DFT results

LAK with a full core hole on r2SCAN geometries predicts that an O atom (neighbours Zn at 2.00 Å (which has 4 O), In at 2.18 Å (6 O), In at 2.22 Å (6 O), In at 2.25 Å (5 O)) in amorphous In-Ga-Zn oxide (In:Ga:Zn = 5:1:3) (defect-free, quenched sample 5, 1 eV broadening, energy scale calibrated to ZnO's measured peak) (remark: not checked against measurements; a learned potential made the glass) has an absolute height of the 1st of 2 peaks in the oxygen K-edge absorption spectrum of 0.78 Mb and an O K-edge XANES peak height (absolute cross section, 2nd of 2 peaks) of 0.96 Mb.
LAK with a full core hole on r2SCAN geometries predicts that an O atom (neighbours Ga at 2.11 Å (which has 5 O), In at 2.18 Å (6 O), In at 2.18 Å (6 O), In at 2.31 Å (5 O)) in a-InGaO (In:Ga = 1:2) (quenched structure 2, no defects, broadening of 1 eV, energy axis shifted so the ZnO peak matches experiment) (remark: not checked against measurements; a learned potential made the glass) has an absolute height of the 1st of 3 peaks in the oxygen K-edge absorption spectrum of 0.87 Mb, an O K-edge XANES peak height (absolute cross section, 2nd of 3 peaks) of 0.83 Mb and a σ_abs at the 3rd of 3 O K-edge peaks of 0.30 Mb.
r2SCAN with a full core hole gives an O atom (neighbours Ga at 1.83 Å (which has 4 O), Zn at 1.98 Å (5 O), In at 2.14 Å (6 O), Zn at 2.35 Å (5 O)) in amorphous In-Ga-Zn oxide (In:Ga:Zn = 5:1:6) (defect-free, quenched sample 5, 1 eV broadening, energy scale calibrated to ZnO's measured peak) (remark: not checked against measurements; a learned potential made the glass) an absolute height of the 1st of 2 peaks in the oxygen K-edge absorption spectrum of 0.99 Mb and an O K-edge XANES peak height (absolute cross section, 2nd of 2 peaks) of 1.17 Mb.
r2SCAN with a full core hole predicts that an O atom (neighbours Zn at 1.96 Å (which has 4 O), In at 2.15 Å (5 O), In at 2.15 Å (4 O), Zn at 2.21 Å (5 O); 2.2 Å from the defect) at an O vacancy (charge +2; the missing O was bonded to 1 In and 3 Zn; nearest metals Zn at 2.0 Å, Zn at 2.1 Å, Zn at 2.5 Å, In at 2.8 Å and In at 2.9 Å) in a-InZnO (In:Zn = 1:2) (spectrum broadened by 1 eV, photon energies calibrated using the experimental ZnO peak) (remark: not checked against measurements; a learned potential made the glass; includes a lasting rearrangement of the glass) has an absolute height of the 1st of 4 peaks in the oxygen K-edge absorption spectrum of 0.83 Mb, an O K-edge XANES peak height (absolute cross section, 2nd of 4 peaks) of 0.74 Mb, a σ_abs at the 3rd of 4 O K-edge peaks of 0.93 Mb and an O K-edge NEXAFS peak height (absolute cross section, 4th of 4 peaks) of 0.40 Mb.
r2SCAN with half a core hole predicts that an O atom (of a hydroxyl; neighbours Zn at 1.96 Å (which has 4 O), Zn at 2.00 Å (4 O), Zn at 2.21 Å (4 O); H at 0.979 Å; 0.98 Å from the defect) at interstitial H (charge +1; as a hydroxyl; nearest metals Zn at 2.4 Å, Zn at 2.4 Å, Zn at 2.6 Å, Ga at 2.8 Å and Zn at 2.8 Å) in amorphous In-Ga-Zn oxide (In:Ga:Zn = 1:3:6) (1 eV broadening, energy scale calibrated to ZnO's measured peak) (remark: not checked against measurements; a learned potential made the glass; includes a lasting rearrangement of the glass) has an absolute height of the 1st of 2 peaks in the oxygen K-edge absorption spectrum of 1.36 Mb and an O K-edge XANES peak height (absolute cross section, 2nd of 2 peaks) of 1.27 Mb.
r2SCAN with a full core hole predicts that an O atom (neighbours Zn at 1.92 Å (which has 4 O), In at 2.16 Å (6 O), In at 2.26 Å (5 O), In at 2.28 Å (6 O)) in a-InZnO (In:Zn = 1:1) (quenched structure 7, no defects, broadening of 1 eV, energy axis shifted so the ZnO peak matches experiment) (remark: not checked against measurements; a learned potential made the glass) has an absolute height of the 1st of 3 peaks in the oxygen K-edge absorption spectrum of 1.20 Mb, an O K-edge XANES peak height (absolute cross section, 2nd of 3 peaks) of 0.66 Mb and a σ_abs at the 3rd of 3 O K-edge peaks of 0.40 Mb.
r2SCAN with a full core hole gives an O atom (neighbours Ga at 1.76 Å (which has 4 O), Ga at 1.77 Å (4 O); 3.58 Å from the defect) at an O vacancy (charge +2; the missing O was bonded to 3 Ga and 1 Zn; nearest metals Ga at 2.4 Å, Ga at 2.4 Å, Ga at 2.5 Å, Zn at 2.7 Å and Zn at 3.0 Å) in a-GaZnO (Ga:Zn = 2:1) (spectrum broadened by 1 eV, photon energies calibrated using the experimental ZnO peak) (remark: not checked against measurements; a learned potential made the glass; includes a lasting rearrangement of the glass) an absolute height of the 1st of 3 peaks in the oxygen K-edge absorption spectrum of 0.95 Mb, an O K-edge XANES peak height (absolute cross section, 2nd of 3 peaks) of 0.83 Mb and a σ_abs at the 3rd of 3 O K-edge peaks of 0.45 Mb.
r2SCAN with a full core hole gives an O atom (neighbours Zn at 1.93 Å (which has 4 O), In at 2.07 Å (6 O), In at 2.12 Å (6 O)) in a-InZnO (In:Zn = 1:3) (quenched structure 5, no defects, broadening of 1 eV, energy axis shifted so the ZnO peak matches experiment) (remark: not checked against measurements; a learned potential made the glass) an absolute height of the 1st of 5 peaks in the oxygen K-edge absorption spectrum of 0.97 Mb, an O K-edge XANES peak height (absolute cross section, 2nd of 5 peaks) of 0.73 Mb, a σ_abs at the 3rd of 5 O K-edge peaks of 0.58 Mb, an O K-edge NEXAFS peak height (absolute cross section, 4th of 5 peaks) of 0.43 Mb and an O K-edge NEXAFS peak height (absolute cross section, 5th of 5 peaks) of 0.37 Mb.